First-principles data

Pbcn-phase HfO2 with Sc and P substituting 9.38% and 9.38% of the cations, respectively, stress-free, one quasi-random Hf26Sc3P3O64 cell | r2SCAN+rVV10 | mean Bader net atomic charge on scandium 2.13 e | mean Bader net atomic charge on hafnium 2.73 e | mean Bader net atomic charge on phosphorus 3.71 e | mean Bader net atomic charge on oxygen -1.38 e
perovskite SrZrO3 with 1 Ca for Zr and 1 O vacancy in 8 formula units, lowest arrangement found, stress-free, space group P1, pseudocubic axes a ≤ b ≤ c | DFT-LDA (remark: not checked against measurements; the cell is polar, so this may be a frozen ferroelectric's response; includes local shifts around the defects) | ionic polarisation using formal charges 4.7 μC/cm2
Si40O70 model of amorphous SiOₓ with x = 1.75, reaction Si-O + HBr → Si-Br + H-O of one molecule with one Si-O bond, at one 1.64 Å bond picked for a low product, with the attacked Si bonded to 4 O, and the leaving O to 2 Si at an angle of 128° to the bond | rev-vdW-DF2 on r2SCAN+rVV10 geometries (remark: the same calculation in r2SCAN+rVV10 missed its lab check on reaction energies; the glass is a bond-switching model) | reaction energy ΔE referenced to the isolated molecule and the bare glass, negative if favorable -0.33 eV
cluster of 6 indium atoms on an octahedrally coordinated (1T) SnS2 monolayer, lowest form found, unreacted with the surface | r2SCAN+rVV10 (remark: this method missed its lab check; a larger cell may hold a lower, longer shape; rests on an intact structure that is metastable against reacting with the surface) | cluster binding energy per atom vs. separated adatoms on the surface (positive = bound) -0.10 eV | E_detach (one atom to an isolated adatom) 0.27 eV | per-atom atomisation energy of the adsorbed cluster into gas-phase atoms, leaving the clean slab 2.27 eV | E_frag (4 + 2 atoms, fragments adsorbed) 0.14 eV | E_frag (3 + 3 atoms, fragments adsorbed) 0.09 eV